Simulation summary

adsorbate-free Co (0001) facet, surface Co atom (bonded to 9 Co, and to O of the adsorbate; 0.1 Å above the adsorbate-free surface's top heavy atom) beside reacted WOCl4 (split into Cl3OW (on Co) and Cl (on Co)), θ = 1.19 nm⁻² by PBEsol ΔSCF on r2SCAN+rVV10 geometries (remark: its lab check passed, but had no case like this; its calibration, in a metal, may not carry over; other products may be lower; about the mean of a spin-split line) => BE(Co 2p3/2) relative to the Fermi edge with single-line experimental calibration 778.25 eV
Ir(111), with a quarter layer of O in fcc hollows (2×2), Co atom (in C3CoNO4; bonded to N, 2 C and O, and to Ir of the surface) of reacted Co(CO)3(NO) (split into C2CoNO3 (on Ir) and CO (on Ir and O)), coverage 0.98 per nm² by PBEsol ΔSCF on r2SCAN+rVV10 geometries (remark: its lab check passed, but had no case like this; its calibration, in a metal, may not carry over; other products may be lower; less sure for a transition metal in a compound) => BE(Co 2p3/2) relative to the Fermi edge with single-line experimental calibration 778.96 eV